First-principles data

| compound | theory | shortest Si-Al distance (adsorbate Si, surface Al) [Å] | longest intra-adsorbate C-Si bond length [Å] |
|---|---|---|---|
| Si(CH3)3 adsorbate on Al/Cu-terminated η2-CuAl(001) slab (axes b < c < a) | rev-vdW-DF2 | 2.47 | 1.90 |